Simulation summary

When Cd4Se3O in Cm is calculated with r²SCAN, the shear modulus (Hill average) is 12.20 GPa, the Young's modulus (Hill average) is 33.71 GPa, the highest zone-centre vibration of the computed cell is 390.4 cm⁻¹, the energy of mixing from CdSe and CdO in the P63mc structure is 81.05 meV/atom, the Poisson's ratio (Hill average) is 0.382 and the longitudinal speed of sound in a polycrystal is 3.319 km/s.
When Ti6Ga2C in #123 (+2% uniaxial strain along [001]) is calculated with r²SCAN, the density of states within about 0.2 eV of the Fermi level is 0.956 states/eV per atom, the energy relative to the unstrained cell is 2.861 meV/atom and the uniaxial stress, positive in tension is 2.956 GPa.
When NiCuAl2 in #225 is calculated with HSE, the volume is 12.4 Å³/atom.
When VAu3 in #139 is calculated with r2SCAN+rVV10 (remark: not the ground state), the calculated band gap is 0.00 eV.
We ran PET-MAD-S 1.6 (machine-learned potential) on Cs2PbCl2At2 in #139 (-2% uniaxial strain along [110]) and found that its energy relative to the unstrained cell is 1.449 meV/atom and its uniaxial stress, positive in tension is -0.511 GPa.
When Sr4TeSI2 in #10 is calculated with HSE, the formation energy is -1.68 eV/atom.
When NaMnCl3 in R-3 (+3% biaxial strain in the (11-20) plane, other dimensions held) is calculated with r2SCAN+rVV10, the largest spin moment on one atom is 4.602 μB.
When Ge3Si3C2 in Pmm2 is calculated with GGA-PBEsol, the formation energy is 0.39 eV/atom.
When BeCu2 in #139 is calculated with GGA-PBEsol, the density of states within about 0.2 eV of the Fermi level is 0.258 states/eV per atom, the shear modulus (Hill average) is 71.22 GPa, the Young's modulus (Hill average) is 186.2 GPa, the elastic constant C11 is 203.5 GPa, the elastic constant C12 is 134.0 GPa and the elastic constant C13 is 141.6 GPa.
When Zr2TaRu6Sn3 in #65 is calculated with r2SCAN+SOC, the volume is 16.6 Å³/atom.
We ran r2SCAN+D4 on RbNaMg2P2 in #99 and found that its electron effective mass is 0.24 m_e.
When TiTaMoRh in #216 is calculated with MVS, the calculated band gap is 0.00 eV.